First-principles data

[r2SCAN+rVV10] amorphous indium aluminum gallium tin oxide (Al/(In+Al+Ga+Sn) = 0.16, Ga/(In+Al+Ga+Sn) = 0.11, Sn/(In+Al+Ga+Sn) = 0.07) (remark: a learned potential made the glass; this method failed its lab check; its conductivities tend to be low): thermal conductivity (Allen-Feldman, 600 K) = 0.829 W/m·K